We ran HSE06 on r2SCAN geometries on SiGe (space group F-43m) doped with 8.7×10²⁰ cm⁻³ In occupying 3.7% of the Ge sublattice (neutral dopants arranged periodically in an ordered alloy, fixed undoped r2SCAN cell, without spin-orbit interaction) (remark: not checked against measurements) and found that its free-hole density normalized to the dopant density (p/N_dop) is 1 and its theoretical forbidden energy gap of the dopant-free host is 1.100 eV.
We ran HSE06 on r2SCAN geometries on Ge (Fd-3m) with B on 1.85% of the Ge sites (8.1×10²⁰ cm⁻³) (periodic array of neutral dopants, at the undoped r2SCAN lattice, no spin-orbit coupling, conduction band edge taken at L) (remark: not checked against measurements) and found that its free-hole density normalized to the dopant density (p/N_dop) is 1.
We ran r2SCAN meta-GGA on Ga-doped SiGe (F-43m, 6.25% of Ge sites substituted, 1.5×10²¹ cm⁻³) (neutral dopants arranged periodically in an ordered alloy, fixed undoped r2SCAN cell, without spin-orbit interaction) (remark: not checked against measurements) and found that its free-hole density normalized to the dopant density (p/N_dop) is 1.
We ran TASK on r2SCAN geometries on gallium-doped germanium (Fd-3m) with a substitutional dopant concentration of 3.4×10²⁰ cm⁻³ (0.781 at.%) (non-SOC calculation, ordered array of neutral impurities, host at its undoped r2SCAN lattice constants, conduction band edge defined at L) (remark: not checked against measurements) and found that its free-hole density normalized to the dopant density (p/N_dop) is 1.
When GaAs (F-43m) with Cd on 3.7% of the Ga sites (8.1×10²⁰ cm⁻³) (periodic array of neutral dopants, at the undoped r2SCAN lattice, no spin-orbit coupling) is calculated with r2SCAN meta-GGA (remark: not checked against measurements), the free-hole density normalized to the dopant density (p/N_dop) is 1.
When SiGe (space group F-43m) doped with 7.3×10²⁰ cm⁻³ Ga occupying 3.12% of the Si sublattice (neutral dopants arranged periodically in an ordered alloy, fixed undoped r2SCAN cell, without spin-orbit interaction) is calculated with TASK on r2SCAN geometries (remark: not checked against measurements), the free-hole density normalized to the dopant density (p/N_dop) is 1.
When Ge (Fd-3m) with Al on 3.12% of the Ge sites (1.4×10²¹ cm⁻³) (periodic array of neutral dopants, at the undoped r2SCAN lattice, no spin-orbit coupling, conduction band edge taken at L) is calculated with TASK on r2SCAN geometries (remark: not checked against measurements), the free-hole density normalized to the dopant density (p/N_dop) is 1.
We ran r2SCAN meta-GGA on GaN (P63mc) at a doping level of 1.2×10²¹ cm⁻³ (2.78% substitution of Ga by Be) (periodic neutral impurities, r2SCAN lattice of the undoped host, spin-orbit coupling neglected) (remark: not checked against measurements) and found that its free-hole density normalized to the dopant density (p/N_dop) is 1.
When 2H-WSe2 (P63/mmc) with Ta on 4.17% of the W sites (6.7×10²⁰ cm⁻³) (bulk layered crystal, periodic array of neutral dopants, at the undoped r2SCAN+rVV10 lattice, no spin-orbit coupling) is calculated with LAK on r2SCAN+rVV10 geometries (remark: not checked against measurements), the free-hole density normalized to the dopant density (p/N_dop) is 1.
We ran HSE06 on r2SCAN geometries on Ge (Fd-3m) with B on 1.56% of the Ge sites (6.8×10²⁰ cm⁻³) (periodic array of neutral dopants, at the undoped r2SCAN lattice, no spin-orbit coupling, conduction band edge taken at L) (remark: not checked against measurements) and found that its free-hole density normalized to the dopant density (p/N_dop) is 1.
When gallium-doped germanium (Fd-3m) with a substitutional dopant concentration of 2.0×10²⁰ cm⁻³ (0.463 at.%) (non-SOC calculation, ordered array of neutral impurities, host at its undoped r2SCAN lattice constants, conduction band edge defined at L) is calculated with r2SCAN meta-GGA (remark: not checked against measurements), the free-hole density normalized to the dopant density (p/N_dop) is 1.
We ran TASK on r2SCAN geometries on 4H-SiC (P63mc) with Ga on 0.781% of the Si sites (3.8×10²⁰ cm⁻³) (periodic array of neutral dopants, site beside 4 C (hexagonal), at the undoped r2SCAN lattice, site symmetry 3m, no spin-orbit coupling) (remark: not checked against measurements; another form is close in energy, and other methods may prefer it; one dopant per cell can't show mixed charge states) and found that its free-hole density normalized to the dopant density (p/N_dop) is 1.
When SiGe (F-43m) with Tl on 3.12% of the Ge sites (7.3×10²⁰ cm⁻³) (ordered alloy, periodic array of neutral dopants, at the undoped r2SCAN lattice, no spin-orbit coupling) is calculated with r2SCAN meta-GGA (remark: not checked against measurements), the free-hole density normalized to the dopant density (p/N_dop) is 1.
When arsenic-doped 2H-MoSe2 (P63/mmc) at a doping concentration of 2.0×10²¹ cm⁻³ (6.25% of Se sites) (non-SOC calculation, bulk layered phase, ordered array of charge-neutral dopants, undoped lattice constants from r2SCAN+rVV10) is calculated with r2SCAN on r2SCAN+rVV10 geometries (remark: not checked against measurements), the free-hole density normalized to the dopant density (p/N_dop) is 1.
When In-doped Si (Fd-3m, 3.12 at.% substitutional In, 1.5×10²¹ cm⁻³) (periodic neutral impurities, r2SCAN lattice of the undoped host, spin-orbit coupling neglected) is calculated with TASK on r2SCAN geometries (remark: not checked against measurements), the free-hole density normalized to the dopant density (p/N_dop) is 1.
We ran HSE06 on r2SCAN geometries on C-doped GaAs (F-43m, 6.25% of As sites substituted, 1.4×10²¹ cm⁻³) (periodic neutral impurities, r2SCAN lattice of the undoped host, spin-orbit coupling neglected) (remark: not checked against measurements) and found that its free-hole density normalized to the dopant density (p/N_dop) is 1 and its theoretical forbidden energy gap of the dopant-free host is 1.300 eV.
We ran HSE06 on r2SCAN geometries on GaAs (space group F-43m) doped with 8.1×10²⁰ cm⁻³ Be occupying 3.7% of the Ga sublattice (periodic neutral impurities, r2SCAN lattice of the undoped host, spin-orbit coupling neglected) (remark: not checked against measurements) and found that its free-hole density normalized to the dopant density (p/N_dop) is 1 and its theoretical forbidden energy gap of the dopant-free host is 1.318 eV.
We ran r2SCAN on r2SCAN+rVV10 geometries on 2H-MoSe2 (space group P63/mmc) with Nb replacing 3.12% of the Mo atoms (5.0×10²⁰ cm⁻³) (non-SOC calculation, bulk layered phase, ordered array of charge-neutral dopants, undoped lattice constants from r2SCAN+rVV10) (remark: not checked against measurements) and found that its free-hole density normalized to the dopant density (p/N_dop) is 1.
When InP (F-43m) with C on 1.56% of the P sites (3.1×10²⁰ cm⁻³) (periodic array of neutral dopants, at the undoped r2SCAN+rVV10 lattice, no spin-orbit coupling) is calculated with TASK on r2SCAN geometries (remark: not checked against measurements), the free-hole density normalized to the dopant density (p/N_dop) is 1.
We ran r2SCAN on r2SCAN+rVV10 geometries on 2H-MoSe2 (space group P63/mmc) with Nb replacing 4.17% of the Mo atoms (6.7×10²⁰ cm⁻³) (non-SOC calculation, bulk layered phase, ordered array of charge-neutral dopants, undoped lattice constants from r2SCAN+rVV10) (remark: not checked against measurements) and found that its free-hole density normalized to the dopant density (p/N_dop) is 1.
When 2H-WS2 (space group P63/mmc) with P replacing 2.08% of the S atoms (7.7×10²⁰ cm⁻³) (non-SOC calculation, bulk layered phase, ordered array of charge-neutral dopants, undoped lattice constants from r2SCAN+rVV10) is calculated with HSE06 on r2SCAN+rVV10 geometries (remark: not checked against measurements), the free-hole density normalized to the dopant density (p/N_dop) is 1 and the theoretical forbidden energy gap of the dopant-free host is 1.576 eV.
When 2H-MoSe2 (space group P63/mmc) with V replacing 3.12% of the Mo atoms (5.0×10²⁰ cm⁻³) (non-SOC calculation, bulk layered phase, ordered array of charge-neutral dopants, undoped lattice constants from r2SCAN+rVV10) is calculated with LAK on r2SCAN+rVV10 geometries (remark: not checked against measurements), the free-hole density normalized to the dopant density (p/N_dop) is 1.
When Ga-doped Ge (Fd-3m, 3.12 at.% substitutional Ga, 1.4×10²¹ cm⁻³) (non-SOC calculation, ordered array of neutral impurities, host at its undoped r2SCAN lattice constants, conduction band edge defined at L) is calculated with TASK on r2SCAN geometries (remark: not checked against measurements), the free-hole density normalized to the dopant density (p/N_dop) is 1.
We ran LAK on r2SCAN+rVV10 geometries on 2H-WS2 (space group P63/mmc) with As replacing 2.08% of the S atoms (7.7×10²⁰ cm⁻³) (non-SOC calculation, bulk layered phase, ordered array of charge-neutral dopants, undoped lattice constants from r2SCAN+rVV10) (remark: not checked against measurements) and found that its free-hole density normalized to the dopant density (p/N_dop) is 1.